At the HSE06 hybrid DFT level, Be2ZnCd2SSe4 in Cm (Cm order with 67% unlike pairs) shows a volume of 21.9 Å^3/atom.
According to HSEsol, Rb2SnBr2I2 in I4/mmm (on the lattice of Rb2GeBr2I2) has an electron effective mass m* of 0.12 m₀.
According to WC, La3FeO6 in Cmc21 (spins ferromagnetic) (remark: doubtful: it includes the strain energy of another functional's geometry) has an E_form of -2.95 eV per atom.
At the GW (G₀W₀@r2SCAN) level, Cd6SnO8 in Fm-3m (at 2 GPa) shows a calculated band gap of 1.11 eV.
At the DFT (PBEsol) level, TiFeAs in P-62m shows a c33 of 326.0 GPa, a c44 of 110.7 GPa, a Poisson's ratio (Hill) of 0.282, a polycrystalline longitudinal sound velocity of 6.755 km/s, a polycrystalline transverse sound velocity of 3.719 km/s and an elastic Debye temperature θ_D of 523.9 K.
At the M08-SO level, CuAlO2 in Pna21 shows a calculated min. direct gap of 5.583 eV.
According to DFT (PBEsol), Rh2Ni3 in Immm (-1.5% biaxial strain in the (001) plane) has a volume of 11.5 Å^3/atom.
According to DFT (PBEsol), Mg3Cd3S4Se2 in P3m1 has a volume of 24.8 Å^3/atom.
According to r2SCAN+D3(BJ), GeBr3 in R-3 (remark: doubtful) has a directionally averaged hole effective mass (harmonic mean) of 1.784 m₀.
At the SCAN+rVV10 level, KScSiSe2S2 in P21 (remark: doubtful: it includes the strain energy of another functional's geometry) shows an E_form of -1.42 eV per atom.
According to r2SCAN meta-GGA, Co4LiGaGe2 in P4/mmm has a density of states within about 0.2 eV of the Fermi energy of 0.569 states/eV per atom.
At the MACE-MPA-0 (machine-learned potential) level, CdTiO3 in Pnma shows a ΔE (vs. Pna21 phase) of 3.16 meV/atom.